Computed values

Q: What does r2SCAN+rVV10 give for the etch step (*Si)GeH3 + H(g) → *Si• + GeH4(g) (H• breaking the last Ge-Si back bond, from the Ge side; once the site has reacted with 2 H2) on Si0.5Ge0.5(100)(2×1) with two H per dimer (one on each atom) (site Ge initially bonded to H (1.53 Å), H (1.53 Å), H (1.54 Å) and Si (2.40 Å), breaking the 2.40 Å bond, 1.22 nm² cell) (remark: this method missed its lab check on barriers; no saddle was found; one random arrangement of the alloy; semilocal DFT tends to lower or remove radicals' barriers)?
A: The Ea from the start of the path is 0.00 eV and the ΔE_overall (maximum of later-state minus earlier-state energy, incl. desorption) is 0.25 eV.

Q: What does r2SCAN+rVV10 give for the reaction F* + H* → HF(g) (recombinative desorption) at an adatom and the nearest rest atom (Ge-F and Ge-H) on otherwise adsorbate-free Ge(111)-2×2 with adatoms (1.66 nm² surface cell) (remark: this method missed its lab check on barriers)?
A: The activation energy is 1.36 eV and the Ea,rev (from adsorbed products) is 0.48 eV.

Q: What does rev-vdW-DF2//r2SCAN+rVV10 give for the reaction O-H* + Sn(iPr)(NMe2)3 → O-Sn(iPr)(NMe2)2* + HNMe2 (first ligand exchange) on a-InGaZnO4 (6.9 OH/nm²) (1.16 nm² supercell) (remark: r2SCAN+rVV10 missed its lab check on barriers; a barrierless path may exist; one patch of a glass that a learned potential made)?
A: The activation energy from the adsorbed state is 0.14 eV, the transition state energy ETS referenced to the non-interacting reactants is -1.31 eV, the activation barrier for the reverse reaction, starting from the adsorbed products is 0.71 eV and the effective activation barrier E_eff (maximum height of any state above any preceding state, desorption included) is 0.52 eV.

Q: What does r2SCAN+rVV10 give for the etch step *PdF + *F → PdF2(g) (the Pd is an adatom, and takes F from the terrace) on Pd(111) with 1.0 F per nm² on its terrace (1.05 nm² cell) (remark: not checked against measurements; r2SCAN+rVV10's magnetism here may be an artefact; the saddle may be that of another motion)?
A: The activation energy is 0.01 eV and the reverse activation barrier relative to the adsorbed products is 0.72 eV.